Calculated properties

| Formula | Space group | System | Functional | Result |
|---|---|---|---|---|
| BaAl(BO3)F2 | P-62c | Al-site vacancy | HSE06 | transition level ε(1-/2-) measured from the VBM 2.46 eV; transition level ε(1-/2-) measured down from the CBM 5.84 eV; transition level ε(2-/3-) measured from the VBM 3.10 eV; transition level ε(2-/3-) measured down from the CBM 5.21 eV |
| HfNi3 | R-3m | (01-12) surface, ending in 2 Ni over HfNi | r2SCAN | work function 4.58 eV |
| B-Ta2O5 | C2/c | Pt on Ta's site, in the growth that favours it most | r²SCAN with HSE06 band edges | formation energy (E_F = E_g/2) 1.49 eV |
| SrMgB2O5 | P21/c | Mg antisite on the Sr site | HSE06 | transition level ε(1+/0) measured from the VBM 0.65 eV; transition level ε(1+/0) measured down from the CBM 5.97 eV; transition level ε(0/2-) measured from the VBM 5.77 eV; transition level ε(0/2-) measured down from the CBM 0.86 eV |
| Mg2MnBr6 | P-31m | - | r²SCAN+U+rVV10 | theoretical minimum direct energy gap 4.29 eV |
| YZn3P3 | P63/mmc | neutral P vacancy, site 2d at 1/3 2/3 0.75, P-rich | r2SCAN | formation energy without structural relaxation 3.22 eV; change in total magnetization 1 Bohr magnetons |
| InGaZnO4 | P2/m | Si dopant on a Ga site adjacent to a F dopant on an O site, an ordered alloy | HSE06 | net spin magnetic moment m_s at defect charge +2 0 Bohr magnetons |
| Zn2SiO4 | I-42m | (301) slab, outermost layer O (out of ZnO), subsurface a half-occupied layer of O, Zn (out of ZnO) and Si, from the bulk band edges | r2SCAN | ionization energy 8.41 eV |